- InSrN in P42/mmc: PET-MAD-S 1.6 (machine-learned potential) elastic constant C44 33.57 GPa, Poisson's ratio (Hill average) 0.258, longitudinal speed of sound in a polycrystal 4.401 km/s, transverse speed of sound in a polycrystal 2.514 km/s, elastic Debye temperature 299.2 K
- 1T-SnSSe, +1.5% (0001) biaxial strain, out-of-plane dimension fixed: DFT-LDA lowest optical phonon at the zone centre (negative if imaginary) 146.3 cm⁻¹
- ordered Ge0.375Si0.625 in Amm2, -2.4% [010] uniaxial strain, lateral dimensions fixed: r2SCAN meta-GGA energy relative to the unstrained cell 7.156 meV/atom, uniaxial stress, positive in tension -4.628 GPa
- KNO3 in Pmmn, P21/m before relaxation: HSE06@PBE calculated band gap 5.18 eV